Simulation summary

Formula; Symmetry; System; Functional; Remark; Result
BaCa2(CO3)2F2; Cmcm, orthorhombic; -; r2SCAN; -; E_form -2.86 eV/atom
Ni2Si; Pnma, orthorhombic; -; r2SCAN; -; mean energy for a set of vacant lattice sites 0.93 eV
Hf2ZrN4; Cmcm, orthorhombic; -; HSE06; -; calculated VBM–CBM gap 0.74 eV
Ir2Si; Pnma; (111) surface; r2SCAN; -; vacuum work function 5.10 eV
SbS; P21/c, monoclinic; -; r2SCAN+rVV10; -; total magnetic moment per atom 0.00 μB per atom
(10-1) FePtSb4 surface; P2/m, monoclinic; -; r2SCAN; -; vacuum work function 4.47 eV
HgBeTe2; I-42d, tetragonal; -; derived from a search for surface states (r2SCAN+rVV10); may differ on a face or cut of like energy; bulk bandgap retention at the surface with a semilocal functional 100 %
Cu2CoF9; P-3m1; -; r2SCAN; -; "elongation ratio of the Wulff shape 1.18; equilibrium crystal shape (ECS) flatness 1; weighted surface energy of the Wulff shape 0.573 J m-2; formation energy of a 5 nm nanoparticle -1.737 eV/atom"